RhSi (rhodium monosilicide) (space group Pnma), Ir impurity, chemical-potential range limited by precipitation of the pure elements or by vacancies forming spontaneously, without other compounds as competing phases by RPBE on r2SCAN geometries (remark: the same calculation in r2SCAN missed its lab check; may not be converged with the cell's size; this route is in doubt) => Q (V_Si mechanism, equilibrium, Rh-rich, from the most stable site) 3.09 eV, equilibrium Ea for Si-vacancy-assisted diffusion from the ground-state site, Si-rich 7.83 eV